Q: What does r²SCAN with HSE06 band edges give for Ir on BAs(001) (remark: this method failed a lab check: a barrier's change between two contacts on one III–V crystal; this method failed a lab check: a barrier's change between two nitrides or other such compounds on Si or Ge)?
A: The electron barrier height is 1.24 eV and the hole barrier height is 0.52 eV.

Q: What does r²SCAN+rVV10 give for hexagonal beryllium(10-10)/ferroelectric orthorhombic zirconia(100) (remark: this method failed a lab check: work of separation)?
A: The ideal work of separation (W_sep) is 1.57 J m⁻².

Task: estimate the r²SCAN+rVV10 result for Fm-3m TbAs(100) on R-3 La4Ti3O12(0001).
Answer: shortest interatomic distance across the interface 2.40 Å and interface dipole Δ 1.84 eV

Task: estimate the a dielectric-dependent hybrid+SOC result for the interface of K0.5Ag0.5Ta0.5Nb0.5O3 with yttrium scandate grown on SrTiO3(001) (remark: this method failed a lab check: barrier for electrons).
Answer: electron barrier from K0.5Ag0.5Ta0.5Nb0.5O3 into YScO3 3.335 eV

Q: What does dielectric-dependent PBE0 give for an amorphous Sr0.6Mg0.4O/4H-SiC stack (remark: a learned potential made the glass)?
A: The calculated insulator band gap is 4.930 eV.

Task: estimate the r²SCAN with HSE06 band edges result for TiOs/aluminum nitride (000-1) (remark: this method failed its lab check).
Answer: electron barrier height 2.73 eV and hole barrier height 2.87 eV

Task: estimate the r²SCAN+rVV10 result for copper(111)/1L-GaTe.
Answer: Wad (unrelaxed) 0.805 J m⁻², interlayer distance 2.518 Å, contact work function 5.039 eV and change in vacuum level upon adsorption of the 2D material -1.007 eV

Task: estimate the r²SCAN+rVV10 result for Fm-3m Al(111) on C2/c Ta2O5(100).
Answer: shortest interatomic distance across the interface 1.88 Å and interface dipole Δ -0.43 eV

Q: What does r²SCAN+rVV10 with HSE06 band edges give for bismuth(0001) on top of B-type pentoxide-type tantalum pentoxide (111)?
A: The electron barrier height is 0.96 eV.

Task: estimate the r²SCAN with HSE06 band edges result for largely disordered LaRu on amorphous HfO2 with 4.5 O/nm² between them (remark: a learned potential made the glass; doubtful).
Answer: hole barrier height 4.56 eV

Task: estimate the HSE06+SOC result for the interface of aluminum arsenide with InAlP (In fraction 0.6875) grown on GaAs(001).
Answer: electron barrier from AlAs into In0.6875Al0.3125P 0.148 eV, hole barrier from AlAs into In0.6875Al0.3125P 0.017 eV, calculated Eg(AlAs) 1.971 eV and calculated Eg(In0.6875Al0.3125P) 2.137 eV

Q: What does r²SCAN with hybrid band edges give for an amorphous AlScO3/In2AsP stack (remark: a learned potential made the glass; this method failed its lab check)?
A: The electron barrier from In2AsP into AlScO3 is 3.241 eV and the hole barrier from In2AsP into AlScO3 is 2.546 eV.